Simulation summary

Within HSE06+D3(BJ), monoclinic Mo3SSe4Te (space group Cm, no. 8) (-3.6% biaxial (100) strain at constant perpendicular cell length) is found to have a calculated minimum vertical band gap of 1.797 eV.